Calculated properties

- non-crystalline In-Ga oxide of metal composition In:Ga = 1:2, O atom (bonded to 1 In and 2 Ga; 3.13 Å from the defect) at an O vacancy (charge +2; the missing O was bonded to 2 In and 1 Ga; nearest metals Ga at 2.1 Å, In at 2.2 Å, In at 2.4 Å, Ga at 2.9 Å and Ga at 3.4 Å): HSE06 on r2SCAN geometries (remark: such values missed their lab check; a learned potential made the glass) oxygen-17 quadrupolar coupling C_Q 4.81 MHz
- gas-phase ligand exchange between PtCl2(CO)2 and In(CH3)3 to form Pt(CH3)Cl(CO)2 and In(CH3)2Cl: ωB97X-D3(BJ) entropy of the singlet transition state relative to the separated reactants at 298 K and 1 bar -191.4 J/(mol K), zero-point vibrational energy contribution to the enthalpy of activation from separated reactants along the singlet path 4.5 kJ/mol